{"compound": "amorphous In-Zn-O with In:Zn = 1:3", "system": "Zn atom (bonded to 4 O; 3.50 Å from the defect) at an O vacancy holding one H (charge +1; as H on metal; the missing O was bonded to 4 Zn; nearest metals Zn at 1.9 Å, Zn at 2.0 Å, Zn at 2.0 Å, Zn at 3.0 Å and Zn at 3.5 Å)", "method": "HSE06 on r2SCAN geometries", "remark": "such values missed their lab check; a learned potential made the glass", "⁶⁷Zn NMR quadrupolar coupling parameter C_Q [MHz]": -14.4}
{"compound": "vanadium–ruthenium neutral-atom pair in isolation", "system": "lowest-lying state found, central collision (b = 0), energy in the centre-of-mass frame", "method": "scalar-relativistic CCSD(T)", "remark": "not checked against measurements; less sure, as one determinant describes the pair poorly", "turning-point distance for a collision energy of 10 eV [angstrom]": 1.346}
{"compound": "loss of one H atom from adsorbed H₂O to the Mo(110) surface, leaving OH* and H*, at a CO precoverage of 12.5 per nm²", "system": "1.12 nm² surface supercell", "method": "harmonic transition-state theory on RPBE//rev-vdW-DF2", "remark": "any barrier to entering the layer is left out", "base-10 logarithm of the reaction probability per incident gas molecule at 300 °C, if not blocked by the layer": -15.1}
{"compound": "reaction S(O)₂(OH)(OOH) + Ge(OH)(GeH₃)₃ → H₂SO₄ + Ge(OH)(GeH₃)₂(OGeH₃) in aqueous solution", "system": "1 M undissociated species in pure water, implicit solvent only", "method": "LC-ωPBE-D3(BJ)/SMD//B3LYP-D4", "remark": "checked against only a few measurements", "G(products) − G(reactants) at 25 °C [kJ mol⁻¹]": -387.2}
{"compound": "AlH₂(CH₃)* on Al-terminated D0₂₃ (tI16) ZrAl₃(110)", "method": "detailed balance with unit sticking on RPBE//rev-vdW-DF2", "remark": "the same calculation in rev-vdW-DF2 missed its lab check on binding energies", "log10 of the desorption rate constant in s⁻¹ at 200 °C": -0.3, "log10 of the desorption rate constant in s⁻¹ at 300 °C": 2.8, "log10 of the desorption rate constant in s⁻¹ at 400 °C": 4.9}
{"compound": "TaC", "space_group": "Fm3̄m, no. 225", "system": "vacancy-assisted Os migration, substituting for Ta, as a complex with a vacant Ta site", "method": "DFT-r2SCAN", "remark": "not checked against measurements; activation energies built on it missed their lab check", "migration energy for three-dimensional diffusion [eV]": 4.69, "highest transition-state energy among the impurity hops, referenced to the ground-state impurity–vacancy complex [eV]": 3.24}
{"compound": "clean GaAs(111)A-2×2", "system": "neutral S atom on As's site, 1.66 nm² cell", "method": "r2SCAN+rVV10", "remark": "includes a rearrangement of the surface", "Bader charge of the S atom (in the second atomic layer (a fourfold site)) [e]": -0.96}
{"compound": "ordered Ga₀.₇₅Al₀.₂₅P", "space_group": "P4̄3m, no. 215", "system": "Gd-on-Ga substitution, ordered alloy, under the most favorable growth conditions for the defect, Δμ_Gd = -3.63 eV and Δμ_Ga = -0.99 eV relative to the elemental phases", "method": "r2SCAN with HSE06 band edges", "remark": "not converged with the cell's size; the defect may not keep this charge in a larger cell; the guest's 4f shell is frozen; not checked against measurements", "formation energy in the +1 charge state with the Fermi level at the valence band maximum [eV]": 3.03, "formation energy in the -1 charge state with the Fermi level at the valence band maximum [eV]": 5.11, "formation energy in the -2 charge state with the Fermi level at the valence band maximum [eV]": 7.90}
{"compound": "Si-terminated hexagonal MoSi₂(101̄1) with one Mo atom 1.2 Å below the surface replaced by Ir", "method": "rev-vdW-DF2", "z(Ir) − z(top atoms of clean surface) [angstrom]": -1.33, "shift of Ir from its lattice site [angstrom]": 0.13, "shortest Ir–Si distance [angstrom]": 2.45, "Ir Bader charge [e]": -1.31, "greatest distance moved by a host atom [angstrom]": 0.12}
{"compound": "amorphous SiO₂ surface with 4.1 fluorine atoms per square nanometer", "system": "etch step (*O)3SiF + CH3F(g) → (*O)2SiF2 + *OCH3 (CH3F breaking the Si-O back bond), Si center, neighbors before reaction F (1.56 Å), O (1.61 Å), O (1.62 Å) and O (1.64 Å), scission of the 1.61 Å bond, 1.45 nm² cell", "method": "rev-vdW-DF2//r2SCAN+rVV10", "remark": "not checked against measurements; one patch of a glass that a learned potential made; one site of one small amorphous model; other bonds change too; the surface is metastable, as it has a lower form", "E(product) − E(separated reactants) [eV]": 0.67}
{"compound": "amorphous In-Ga-Zn oxide (In:Ga:Zn = 10:1:1)", "system": "O atom (bonded to 3 In and 1 Ga; 3.08 Å from the defect) at an O vacancy with one H 2.5 Å away (charge -1; as H on metal; the missing O was bonded to 2 In and 1 Ga; the metals nearest to the vacant site are In at 1.4 Å, Ga at 1.6 Å, In at 2.2 Å, In at 3.2 Å and In at 3.5 Å)", "method": "DFT-r2SCAN", "remark": "not checked against measurements; a learned potential made the glass; metals trap two of the electrons, and in HSE06 such forms are almost never as stable as charge +1; without the cell's charged background, about 0.2 eV higher per unit of positive charge; with the core hole its sign may differ", "O 1s XPS binding energy shift (initial-state approximation) referenced to the mean of all O sites in the defect-free film [eV]": 0.24, "ΔEB(O 1s, initial state) with respect to the same site in the defect-free cell [eV]": 0.11}
{"compound": "the reaction CoCp(CO)2* → Co(CO)2* + (Cp)* on Co/Si-terminated CoSi(100) precovered with 1.9 (Cp) per nm²", "system": "1.56 nm² cell", "method": "r2SCAN+rVV10//rev-vdW-DF2", "remark": "the same calculation in rev-vdW-DF2 missed its lab check on clean surfaces' barriers; the energy of spin polarization is rev-vdW-DF2's; an adsorbed state may be short-lived; the barrier may be far too high, as the path may not begin at the reactant's lowest pose; the slab's lower magnetic state isn't used", "activation barrier relative to the adsorbed reactant [eV]": 0.91}